Computed values

Pm-3m ScPt(110) on Fm-3m CeO2(111) / r2SCAN+rVV10 with HSE06 band edges (remark: this method failed a lab check: a barrier's change between two metals on one substrate) / electron injection barrier: 0.742 eV / hole injection barrier: 2.74 eV
PtTe₂ monolayer contacted by Sb (0001) / r2SCAN+rVV10 with HSE06 band edges (remark: this method failed a lab check: a barrier's change between two contacts, against spectra) / electron injection barrier: 0.412 eV / hole injection barrier: 0.239 eV
monolayer WS2 on PtTe / r2SCAN+rVV10 with HSE06 band edges (remark: this method failed a lab check: a barrier's change between two contacts, against spectra) / electron injection barrier: 1.02 eV / hole injection barrier: 1.05 eV
Pm-3n Nb3Te(100) on I4/mcm Ba3TiS5(001) / r2SCAN+rVV10 with HSE06 band edges (remark: this method failed a lab check: a barrier's change between two metals on one substrate) / electron injection barrier: 0.248 eV / hole injection barrier: 1.96 eV
Pa3̄ CuS₂ (100)/P6₃mc InN (101̄0) interface / r2SCAN+rVV10 with HSE06 band edges (remark: this method failed a lab check: a barrier's change between two metals on one substrate) / electron injection barrier: -0.636 eV / hole injection barrier: 1.32 eV
Pm3̄m YMg (100)/Pnnm RuP₂ (101) interface / r2SCAN+rVV10 with HSE06 band edges (remark: this method failed a lab check: a barrier's change between two metals on one substrate) / electron injection barrier: 0.551 eV / hole injection barrier: 0.495 eV
R3m NiS (112̄0)/P6₃/mmc WSe₂ (0001) interface, coincidence cell 2 / r2SCAN+rVV10 with HSE06 band edges (remark: this method failed a lab check: a barrier's change between two metals on one substrate) / electron injection barrier: 1.30 eV / hole injection barrier: 0.118 eV
Au(111) on B2O3(01−11) (trigonal boria structure) / r2SCAN+rVV10 with HSE06 band edges / electron injection barrier: 3.84 eV
LaAlO₃ (101̄0) (rhombohedral perovskite structure) with a Pd (111) overlayer / r2SCAN+rVV10 with HSE06 band edges / electron injection barrier: 2.70 eV
Si (110) with a Zr₂Si overlayer / r2SCAN with HSE06 band edges / electron injection barrier: 0.343 eV / hole injection barrier: 0.776 eV
P6₃/mmc C (0001)/C2/c SrGa₄O₇ (110) interface / r2SCAN+rVV10 with HSE06 band edges (remark: this method failed a lab check: a barrier's change between two metals on one substrate) / electron injection barrier: 1.77 eV / hole injection barrier: 2.61 eV
P6₃/mmc Mg (101̄0)/P6₃/m Ba₄Ta₂O₉ (101̄0) interface, coincidence cell 4 / r2SCAN+rVV10 with HSE06 band edges (remark: this method failed a lab check: a barrier's change between two metals on one substrate) / electron injection barrier: 1.77 eV / hole injection barrier: 3.83 eV
CaSi on BeTe(001) / r2SCAN with HSE06 band edges (remark: this method failed a lab check: a barrier's change between two contacts on one III–V crystal; this method failed a lab check: a barrier's change between two nitrides or other such compounds on Si or Ge) / electron injection barrier: 1.44 eV / hole injection barrier: 0.968 eV
Fm-3m Yb(100) on I41/a BaMoO4(001) / r2SCAN+rVV10 with HSE06 band edges (remark: this method failed a lab check: a barrier's change between two metals on one substrate) / electron injection barrier: 0.426 eV / hole injection barrier: 5.10 eV
C2/m TaAs₂ (100)/P3̄m1 CaZn₂P₂ (0001) interface / r2SCAN+rVV10 with HSE06 band edges (remark: this method failed a lab check: a barrier's change between two metals on one substrate) / electron injection barrier: 0.883 eV / hole injection barrier: 0.613 eV
P2₁/c MoO₂ (100)/Immm Li₂PdO₂ (001) interface / r2SCAN+rVV10 with HSE06 band edges (remark: this method failed a lab check: a barrier's change between two metals on one substrate) / electron injection barrier: 1.06 eV / hole injection barrier: 2.19 eV
Im3̄m Ta (110)/Cc BiScO₃ (010) interface / r2SCAN+rVV10 with HSE06 band edges (remark: this method failed a lab check: a barrier's change between two metals on one substrate) / electron injection barrier: 0.801 eV / hole injection barrier: 2.79 eV
P-6m2 MoP(10-11) on R-3c LaAlO3(11-20) / r2SCAN+rVV10 with HSE06 band edges (remark: this method failed a lab check: a barrier's change between two metals on one substrate) / electron injection barrier: 1.24 eV / hole injection barrier: 4.00 eV
Fm3̄m Au (111)/P2₁/c SrBiO₃ (011) interface / r2SCAN+rVV10 with HSE06 band edges (remark: this method failed a lab check: a barrier's change between two metals on one substrate) / electron injection barrier: 0.426 eV / hole injection barrier: 0.663 eV
Im3̄m Ta (110)/Fm3̄m RbF (100) interface, coincidence cell 2 / r2SCAN+rVV10 with HSE06 band edges (remark: this method failed a lab check: a barrier's change between two metals on one substrate) / electron injection barrier: 0.483 eV / hole injection barrier: 7.26 eV
Im3̄m Fe (110)/Pnma MoO₃ (100) interface / r2SCAN+rVV10 with HSE06 band edges (remark: this method failed a lab check: a barrier's change between two metals on one substrate) / electron injection barrier: 0.164 eV / hole injection barrier: 3.04 eV
4H-SiC channel with an a-Al₀.₈Zr₀.₂O₁.₆ dielectric / r2SCAN with hybrid band edges (remark: a learned potential made the glass; this method failed a lab check: barrier for electrons) / conduction-band offset ΔE_c (Al₀.₈Zr₀.₂O₁.₆ relative to 4H-SiC): 1.23 eV
CeO₂ (110) (fluorite structure) with an Ag (001) overlayer / r2SCAN+rVV10 with HSE06 band edges / electron injection barrier: 1.08 eV
ZrSiO₄ (101) (zircon structure) with an Au (111) overlayer / r2SCAN+rVV10 with HSE06 band edges / electron injection barrier: 3.74 eV
P2₁/c MoO₂ (010)/P4/nmm LaSF (001) interface, coincidence cell 2 / r2SCAN+rVV10 with HSE06 band edges (remark: this method failed a lab check: a barrier's change between two metals on one substrate) / electron injection barrier: 0.138 eV / hole injection barrier: 2.22 eV
MoSe₂ monolayer contacted by Fe (100) / r2SCAN+rVV10 with HSE06 band edges (remark: this method failed a lab check: a barrier's change between two contacts, against spectra) / electron injection barrier: 0.508 eV / hole injection barrier: 1.30 eV
InSe monolayer contacted by Ag (100) / r2SCAN+rVV10 with HSE06 band edges (remark: this method failed a lab check: a barrier's change between two contacts, against spectra) / electron injection barrier: 0.0986 eV / hole injection barrier: 2.31 eV
Fm3̄m Au (111)/P6₃/mmc Al₅C₃N (0001) interface / r2SCAN+rVV10 with HSE06 band edges (remark: this method failed a lab check: a barrier's change between two metals on one substrate) / electron injection barrier: 1.39 eV / hole injection barrier: 0.915 eV
Pm3̄m VIr₃ (100)/P4/nmm BiOCl (001) interface / r2SCAN+rVV10 with HSE06 band edges (remark: this method failed a lab check: a barrier's change between two metals on one substrate) / electron injection barrier: 0.179 eV / hole injection barrier: 3.18 eV
Au on CdS(000-1) / r2SCAN with HSE06 band edges (remark: this method failed a lab check: a barrier's change between two contacts on one III–V crystal; this method failed a lab check: a barrier's change between two nitrides or other such compounds on Si or Ge) / electron injection barrier: 0.263 eV / hole injection barrier: 1.90 eV; vs measured: Au on CdS: Schottky barrier for electrons = 0.8 eV (300 K, vacuum cleaved, C-V)
arsenene monolayer contacted by AuAl₂ (111) / r2SCAN+rVV10 with HSE06 band edges (remark: this method failed a lab check: a barrier's change between two contacts, against spectra) / electron injection barrier: 0.627 eV / hole injection barrier: 1.48 eV
P6₃/mmc Mg (101̄0)/Fm3̄m RbI (100) interface / r2SCAN+rVV10 with HSE06 band edges (remark: this method failed a lab check: a barrier's change between two metals on one substrate) / electron injection barrier: 1.16 eV / hole injection barrier: 3.44 eV